Computed values

When the recoil ejection of O from the surface of initially bare cubic TaN(100), then modified (added O: 7.8 per nm²) (outermost surface O, 2-fold coordinated to Ta, one run after a 11.1 eV kick straight out along the normal, lateral cell area 0.77 nm², 0 K) is calculated with r²SCAN molecular dynamics, the displacement of O along the outward surface normal after 54.72 fs is 3.52 Å.
We ran r²SCAN molecular dynamics on the recoil ejection of O from the surface of a-HfO2 with F (reconstructed) (one trajectory with 13.32 eV imparted along the outward normal to O lying 2.49 Å below the uppermost atom and held to the surface by 2 O-Hf bonds, 1.19 nm² surface cell at 0 K) (remark: a learned potential made the glass) and found that its displacement of O along the outward surface normal after 45.45 fs is 3.55 Å and its displacement of O along the outward surface normal after 56.44 fs is 4.08 Å.
When the recoil ejection of O from the surface of (100) surface of TiN, bare before 1.4 N per nm² were replaced by O (one trajectory with 8.929 eV imparted along the outward normal to O lying 0.14 Å below the uppermost atom and held to the surface by 5 O-Ti bonds, 0.71 nm² surface cell at 0 K) is calculated with r²SCAN molecular dynamics, the displacement of O along the outward surface normal after 55.32 fs is 3.55 Å and the displacement of O along the outward surface normal after 71.9 fs is 4.08 Å.
We ran r²SCAN molecular dynamics on the recoil ejection of O from the surface of initially adsorbate-free W(110) slab with O added at an areal density of 10.6 nm⁻² (outermost surface O, 3-fold coordinated to W, one run after a 7.486 eV kick straight out along the normal, lateral cell area 0.85 nm², 0 K) and found that its displacement of O along the outward surface normal after 5.9 fs is 0.53 Å, its displacement of O along the outward surface normal after 13.4 fs is 1.06 Å, its displacement of O along the outward surface normal after 24.58 fs is 1.58 Å, its displacement of O along the outward surface normal after 37.37 fs is 2.01 Å and its displacement of O along the outward surface normal after 58.37 fs is 2.56 Å.